{"compound": "monoclinic W2O5", "space_group": "C2/c, No. 15", "method": "r2SCAN+U", "modulus of rigidity (G) [GPa]": 73, "Young's modulus [GPa]": 185}